{"compound": "ZnO (zinc oxide)", "system": "substitutional nitrogen on the oxygen site paired with interstitial hydrogen, charge +1, spin 1/2, about Cs symmetry, nucleus: Zn with 3 O at 1.90 to 1.93 Å and 1 H at 2.09 Å, 2.76 Å from the atom with the most spin", "method": "DD-PBE0 on HSE06 geometries", "CQ(⁶⁷Zn) [MHz]": 54.0, "Voronoi spin population of the atom [electrons]": 0.005}
{"compound": "InGaZnO₄ (indium gallium zinc oxide)", "space_group": "P2/m", "system": "substitutional iron on the gallium site, Ga and Zn ordered in rows, charge +1, spin 2, about Cs symmetry, nucleus: Zn with 4 O at 1.97 to 2.00 Å, 3.33 Å from the atom with the most spin, mean of 2 alike", "method": "DD-PBE0 on HSE06 geometries", "remark": "the sign means little, as η is near 1", "CQ(⁶⁷Zn) [MHz]": 7.90}